Computed values

tetragonal Ba2ScAsS5O (I4mm) was studied in DFT-PBEsol (remark: doubtful: the cell and its end members may not have kept one structure), where its ΔE_mix vs. Fm-3m Ba2ScAsO6 and Fm-3m Ba2ScAsS6 equals 33.80 meV atom⁻¹.
Within DFT (r2SCAN), tetragonal Ba2ScAsS2O4 (I4/mmm) (remark: doubtful: the cell and its end members may not have kept one structure) is found to have a ΔE_mix vs. Fm-3m Ba2ScAsO6 and Fm-3m Ba2ScAsS6 of 261.5 meV atom⁻¹.